Computed values

a collision-limit estimate on r²SCAN-D4//PBE0-D3(BJ) predicts that the gas-phase reaction Ti(iBu)(OMe)3 → Ti(OMe)3 + iBu (remark: not checked against measurements) has a log10 of an upper bound on the high-pressure rate constant in s⁻¹ (200 °C) of -4.0, a log10 of an upper bound on the high-pressure rate constant in s⁻¹ (300 °C) of 0.4 and a log10 of an upper bound on the high-pressure rate constant in s⁻¹ (400 °C) of 3.5.

r²SCAN+rVV10 gives the band of the bend of OH bonded to Si (mixed with the Si-O stretch of OH bonded to Si; motion of the slab's own bonds; 4 modes per cell) at the reacting site before the step O-H* + HfCp2Cl2 → O-Hf(C5H5)2Cl* + HCl on α-cristobalite SiO2(101) surface with 4.9 single silanol groups per nm² (lateral cell size 1.6 nm²) (remark: such values missed their lab check in r2SCAN+rVV10) a harmonic wavenumber of the band's lowest mode of 980 cm-1 and a harmonic wavenumber of the band's highest mode of 985 cm-1.

PBEsol on HSE06 geometries predicts that substitutional Au in germanium (at the measured lattice, charge -2, spin 1/2, about Cs symmetry, nucleus: Ge with 4 Ge at 2.45 to 2.46 Å, 4.05 Å from the atom with the most spin, mean of 2 alike) (remark: not a gapped ground state in this method; sensitive to the k-mesh) has a net spin on the atom (in its Voronoi cell) of 0.024 electrons.

r²SCAN molecular dynamics gives one impact of a neutral 50 eV Xe atom on HfO2(-111) (monoclinic, clean surface) (along the surface normal, aiming point 0.1 Å from the uppermost Hf atom, trajectory missing O at the top by 1.69 Å and Hf 0.9 Å below the top by 0.10 Å, 0 K slab, depth d > 0 below the host's highest atom, d < 0 above it) (remark: one trajectory, not a mean) a depth of the projectile (at 45.4 fs) of -0.56 Å, a depth of the projectile (at 81.2 fs) of -1.13 Å, a depth of the projectile (at 110.9 fs) of -1.76 Å, a depth of the projectile (at 139.2 fs) of -2.38 Å and a depth of the projectile (at 167.8 fs) of -3.00 Å.